[r²SCAN+rVV10] reconstructed fluorinated monoclinic HfO2(-111) surface bearing F, after replacement of 0.8 O atoms per nm² with 2 F each, 1.31 nm² cell (remark: a rebuilt layer, which a real surface needn't reach; from a provisional projection): avg. ICOHP of intact Hf–F/Hf–O back bonds, before modification, surface Hf binding 1 added F = -4.14 eV, average ICOHP per intact back bond to F or O on the modified surface, for surface Hf coordinated by 1 added F = -4.22 eV